First-principles data

| Crystal | Symmetry | Functional | Energy of mixing from Ni3Si4 and Ni3Ge4 in the R-3m structure [meV/atom] |
|---|---|---|---|
| Ni3Si2Ge2 | Cm | RPA@r2SCAN | 12.49 |